Calculated properties

We ran r²SCAN+rVV10 on Ti3Mo3Ge2Si (space group P31m) and found that its electronic DOS in a window of about ±0.4 eV centered on the Fermi energy is 0.732 states/eV per atom.
We ran HSE03 on Ir3Pt (11-20) (space group R-3m) (5.5 Å thick layer) and found that its electronic DOS in a window of about ±0.2 eV centered on the Fermi energy is 1.173 states/eV per atom.
When a neutral In vacancy (site 1 of 3) in InAlPSb (space group Pmm2) (24-atom cell, from the pure elements) is calculated with AM05 (remark: doubtful: it includes the strain energy of another functional's geometry), the E_form is 1.3 eV.
We ran DFT (LDA) on vanadium at a substitutional site in fcc copper (substituted fraction x = 1/27) and found that its electronic DOS in a window of about ±0.4 eV centered on the Fermi energy is 0.435 states/eV per atom, its spin polarization P close to the Fermi level is 17.62 %, its total magnetization of the cell is 2.112 μB and its maximum site-projected spin moment is 1.584 μB.
We ran PET-MAD-S 1.6 (machine-learned potential) on TiNb3C2As2 (space group P3m1) and found that its Hill shear modulus is 114.5 GPa, its aggregate Young's modulus Y (VRH) is 283.6 GPa, its elastic stiffness coefficient c11 is 301.7 GPa, its elastic stiffness coefficient c12 is 99.80 GPa, its elastic stiffness coefficient c13 is 127.3 GPa and its elastic stiffness coefficient c33 is 313.9 GPa.
When Si substituting for Ga in In3GaBi4 (space group P-43m) (1 in 4) is calculated with PET-MAD-S 1.6 (machine-learned potential), the energy of substitution is 1.1 eV.
When the Cd_Co defect in Co3Si (space group P63/mmc) (substituted fraction x = 1/18) is calculated with DFT-HSE06 (remark: doubtful: it includes the strain energy of another functional's geometry), the energy of substitution is 1.9 eV.
We ran DFT (LDA) on the Sn_Se defect in B1 magnesium selenide (substituted fraction x = 1/27) and found that its total magnetization of the cell is 2 μB and its maximum site-projected spin moment is 0.843 μB.